First-principles data

Formula, Symmetry, System, Method, Remark, Result
tetragonal ZnNdAsO, P4/nmm, "gap: HSE06, wavelength: 589, thickness: 500", r2SCAN with independent particles and HSE06's gap, -, spread of the onset of absorption between polarisations 0.37 eV; absorption coefficient at 589 nm 0.05 per μm; limiting solar efficiency of a film 500 nm thick 4.6 %; electronic permittivity by independent particles 8.69
LiCuP2N4, I-4, (123) surface, r2SCAN meta-GGA, may be polar, surface energy 2.05 J/m2
CuIr2O6, Cmmm, -, r2SCAN meta-GGA, the magnetic order is undecided, net magnetic moment 0.00 μB/atom
cubic PaK₂SbO₆, Fm3̄m, -, HSE06 hybrid DFT, -, computed least direct gap 5.18 eV; computed band gap with spin-orbit coupling 4.95 eV
trigonal Pt₂Re, P3̄m1, -, r2SCAN+rVV10, -, computed band gap 0.00 eV
Ni2Fe3Te4, C2/m, -, "a learned potential, on slabs that it relaxed and DFT didn't", -, "mean surface energy of the equilibrium shape, from slabs that a learned potential relaxed and DFT didn't 0.46 J/m²; share of the equilibrium shape on its main form of face, from slabs that a learned potential relaxed and DFT didn't 36 %; flatness of the equilibrium shape, from slabs that a learned potential relaxed and DFT didn't 1.23; elongation of the equilibrium shape, from slabs that a learned potential relaxed and DFT didn't 1.81; sphericity of the equilibrium shape, from slabs that a learned potential relaxed and DFT didn't 0.84"
hexagonal IrCa₂O₄, P6̄2m, -, r2SCAN meta-GGA, -, density 6.65 g/cm³; energy above competing phases 44 meV/atom; cohesive energy 5.48 eV/atom; states at Fermi level 0.18 per eV per atom
rhombohedral AlGeSe, R3̄m, -, HSE06 hybrid DFT, -, computed least direct gap 1.43 eV
orthorhombic HfCsON, I2₁2₁2₁, -, r2SCAN meta-GGA, -, formation energy -2.03 eV/atom
monoclinic Ti₅PtSr₆O₁₈, C2/m, -, r2SCAN meta-GGA, -, computed band gap 2.09 eV
tetragonal Cu₂AgSbSe₄, I4̄2m, -, r2SCAN meta-GGA, -, formation energy -0.21 eV/atom
tetragonal NiCeGe₃, I4mm, -, DFT-LDA, -, volume 17.3 Å³/atom